DFT results

* aminated m-HfO₂(001) surface with bridging NH₂ and bridging OH coverages of 3.8 and 3.8 nm⁻², respectively, surface Hf atom (bonded to 5 O and N, and to N of the adsorbate; 1.1 Å below the adsorbate-free surface's top heavy atom) beside the adsorbed product of the step N-H* + Hf(NMe2)4 → N-Hf(NMe2)3* + HNMe2, adsorbate coverage of 0.95 per nm²: r2SCAN on r2SCAN+rVV10 geometries (remark: the surface is metastable, as it has a lower form; the product may have lower forms) Hf Bader charge (ground state) 2.60 e, net Bader charge of the core-ionized hafnium atom, core-hole charge included 2.70 e